Computed values

[PET-OMat-S (machine-learned potential)] Ta2VFe3 (space group P63/mmc): elastic constant C44 = 58.45 GPa, Poisson's ratio (Hill average) = 0.318, longitudinal speed of sound in a polycrystal = 4.900 km/s, transverse speed of sound in a polycrystal = 2.533 km/s, elastic Debye temperature = 356.1 K
[PET-OMat-S (machine-learned potential)] CrCoNi2 (space group P4/mmm): elastic constant C44 = 149.5 GPa, Poisson's ratio (Hill average) = 0.260, longitudinal speed of sound in a polycrystal = 6.264 km/s, transverse speed of sound in a polycrystal = 3.566 km/s, elastic Debye temperature = 531.9 K
[PET-OMat-S (machine-learned potential)] Ti5Ni7 (space group P-3m1): elastic constant C44 = 46.58 GPa, Poisson's ratio (Hill average) = 0.317, longitudinal speed of sound in a polycrystal = 6.105 km/s, transverse speed of sound in a polycrystal = 3.163 km/s, elastic Debye temperature = 447.6 K
[PET-OMAD-S+D3(BJ) (machine-learned potential)] AlPSe3 (space group R3): elastic constant C44 = 13.76 GPa, Poisson's ratio (Hill average) = 0.319